Computed values

| Formula | Symmetry | Functional | Result | experimental value |
|---|---|---|---|---|
| CrWF$_{6}$ | R3 | r²SCAN+U | largest atomic moment 2.37 μB; magnetisation 0.00 T; lead of parallel spins over the best other order -23 meV per magnetic atom | - |
| Fe$_{2}$RuAl$_{6}$ | C222 | r2SCAN | largest atomic moment 1.57 μB; magnetisation 0.00 T; size of the spin polarisation at Fermi level 0.0 %; lead of parallel spins over the best other order -52 meV per magnetic atom | - |
| Al$_{2}$CrTe$_{4}$ | I4/m | r2SCAN | largest atomic moment 3.80 μB; magnetisation 0.21 T; lead of parallel spins over the best other order 2 meV per magnetic atom | - |
| LaYNi$_{2}$O$_{6}$ | R3 | r²SCAN+U | largest atomic moment 1.44 μB; magnetisation 0.21 T; lead of parallel spins over the best other order 34 meV per magnetic atom | - |
| NaCo2O4 | #227 | r2SCAN | largest atomic moment 0.36 μB; magnetisation 0.17 T; size of the spin polarisation at Fermi level 100 %; lead of parallel spins over the best other order 12 meV per magnetic atom | Na0.5CoO2 (alloy, Pmmn): ordered moment = 0.34 μB (for Co, Co1 site (larger moment), low temperature, neutron diffraction) |
| GdNiIr4 | Cmmm | r2SCAN | largest atomic moment 7.02 μB; magnetisation 0.40 T; size of the spin polarisation at Fermi level 1 % | - |
| MnNiGe | F$\bar{4}$3m | PBEsol | largest atomic moment 2.87 μB; magnetisation 0.85 T; size of the spin polarisation at Fermi level 99 %; lead of parallel spins over the best other order 198 meV per magnetic atom | - |
| Na$_{2}$Ni$_{3}$O$_{6}$ | C2/m | r²SCAN+U | largest atomic moment 0.97 μB; magnetisation 0.00 T; lead of parallel spins over the best other order -6 meV per magnetic atom | - |